DFT results

1. RbTmBr<sub>4</sub> [C2/c]: r2SCAN+rVV10 mass per unit volume 3.67 g/cm3, E<sub>hull</sub> (compound itself excluded from the hull) 48 meV atom⁻¹
2. AgCdInSe<sub>3</sub> [I-42d]: r2SCAN+rVV10 mass per unit volume 5.68 g/cm3, E<sub>hull</sub> (compound itself excluded from the hull) 3 meV atom⁻¹, crystal binding energy relative to isolated atoms 3.11 eV per atom
3. Cr<sub>3</sub>Ir<sub>7</sub> [Amm2]: r2SCAN mass per unit volume 18.27 g/cm3, E<sub>hull</sub> (compound itself excluded from the hull) 67 meV atom⁻¹, crystal binding energy relative to isolated atoms 6.22 eV per atom, DOS at the Fermi level 0.61 per eV per atom
4. Al<sub>2</sub>Se<sub>3</sub> [Cc]: r2SCAN+rVV10 mass per unit volume 3.90 g/cm3, E<sub>hull</sub> (compound itself excluded from the hull) -48 meV atom⁻¹, crystal binding energy relative to isolated atoms 4.11 eV per atom [experiment: density 3.91 g/cm³ (monoclinic); Al2Se3 (phase not stated): cohesive energy 3.93 eV per atom (heats of formation)]
5. Tm<sub>5</sub>MgIn<sub>3</sub> [P6<sub>3</sub>/mcm]: r2SCAN mass per unit volume 8.61 g/cm3, E<sub>hull</sub> (compound itself excluded from the hull) -3 meV atom⁻¹, DOS at the Fermi level 0.61 per eV per atom
6. spinel CuCo2Se4 [Fd-3m]: r2SCAN mass per unit volume 6.70 g/cm3, E<sub>hull</sub> (compound itself excluded from the hull) -26 meV atom⁻¹, crystal binding energy relative to isolated atoms 3.71 eV per atom, DOS at the Fermi level 0.48 per eV per atom
7. Gd<sub>5</sub>N [R-3m]: r2SCAN+rVV10 mass per unit volume 7.94 g/cm3, E<sub>hull</sub> (compound itself excluded from the hull) 56 meV atom⁻¹, crystal binding energy relative to isolated atoms 4.94 eV per atom, DOS at the Fermi level 0.64 per eV per atom
8. MnGa7Ta8F48 [P1]: r2SCAN mass per unit volume 4.68 g/cm3, E<sub>hull</sub> (compound itself excluded from the hull) 52 meV atom⁻¹, crystal binding energy relative to isolated atoms 5.07 eV per atom
9. scheelite-type LuVO<sub>4</sub> [I4<sub>1</sub>/a]: r2SCAN+rVV10 mass per unit volume 7.16 g/cm3, E<sub>hull</sub> (compound itself excluded from the hull) -192 meV atom⁻¹, crystal binding energy relative to isolated atoms 6.77 eV per atom [experiment: LuVO4 (zircon type, I41/amd): density 6.23 g/cm³]
10. SrNiSn<sub>3</sub> [I4mm]: r2SCAN mass per unit volume 6.80 g/cm3, E<sub>hull</sub> (compound itself excluded from the hull) 7 meV atom⁻¹, crystal binding energy relative to isolated atoms 3.68 eV per atom, DOS at the Fermi level 0.34 per eV per atom
11. Ti<sub>5</sub>Ir<sub>3</sub> [P4/mmm]: r2SCAN mass per unit volume 11.18 g/cm3, E<sub>hull</sub> (compound itself excluded from the hull) 18 meV atom⁻¹, crystal binding energy relative to isolated atoms 6.41 eV per atom, DOS at the Fermi level 0.56 per eV per atom
12. CoAsS [P2<sub>1</sub>3]: r2SCAN+rVV10 mass per unit volume 6.48 g/cm3, E<sub>hull</sub> (compound itself excluded from the hull) 6 meV atom⁻¹, crystal binding energy relative to isolated atoms 4.21 eV per atom [experiment: density 6330 kg/m³ (cobaltite)]
13. NaPt<sub>4</sub>S<sub>8</sub> [R-3m]: r2SCAN mass per unit volume 5.96 g/cm3, E<sub>hull</sub> (compound itself excluded from the hull) 39 meV atom⁻¹, crystal binding energy relative to isolated atoms 4.17 eV per atom, DOS at the Fermi level 0.43 per eV per atom
14. NaBi<sub>5</sub>Nb<sub>4</sub>O<sub>18</sub> [Cm]: r2SCAN+rVV10 mass per unit volume 7.72 g/cm3, E<sub>hull</sub> (compound itself excluded from the hull) -9 meV atom⁻¹, crystal binding energy relative to isolated atoms 5.56 eV per atom
15. RuIr<sub>4</sub> [I4/m]: r2SCAN mass per unit volume 20.56 g/cm3, E<sub>hull</sub> (compound itself excluded from the hull) 8 meV atom⁻¹, crystal binding energy relative to isolated atoms 6.99 eV per atom, DOS at the Fermi level 0.83 per eV per atom
16. Zn<sub>2</sub>BeO<sub>3</sub> [Imm2]: r2SCAN mass per unit volume 5.23 g/cm3, E<sub>hull</sub> (compound itself excluded from the hull) 63 meV atom⁻¹, crystal binding energy relative to isolated atoms 4.54 eV per atom